First-principles data

According to rev-vdW-DF2 on r2SCAN+rVV10 geometries, the reaction Si-C + HCl → Si-Cl + H-C of one molecule with one Si-C bond in amorphous Si40C44H60 (SiC:H, [H] = 42 at.%) (at one 1.9 Å bond picked for a low transition state, with the attacked Si bonded to 4 C, and the leaving C to 4 Si at angles of 84°, 104° and 136° to the bond) (remark: not checked against measurements; the glass is a bond-switching model) has an energy of the molecule beside the bond before it reacts (relative to the free gas and the empty glass) of -0.18 eV.